DFT results

According to GW (G₀W₀@HSE06), KMg<sub>4</sub>Sb<sub>3</sub> (R-3m) has a calculated bandgap energy of 1.58 eV. At the PET-OMat-S+D3(BJ) (machine-learned potential) level, CdZn<sub>5</sub>S<sub>6</sub> (R3m) shows a directionally averaged lattice thermal conductivity κ<sub>L</sub> at 300 K of 10.84 W/(m·K), a lattice thermal conductivity κ<sub>⊥</sub> (normal to c) at 300 K of 12.12 W/(m·K), a phonon thermal conductivity along the c-axis at 300 K of 8.289 W/(m·K) and a directionally averaged lattice thermal conductivity at 300 K without isotope scattering of 11.55 W/(m·K). At the HSE06 hybrid DFT level, MgRuO<sub>4</sub>F (C2/m) shows a largest atomic spin magnetic moment of 0.428 μB. According to r2SCAN+rVV10, FeAu<sub>5</sub> (Cmmm) has a magnetic moment of 0.56 μ_B/atom.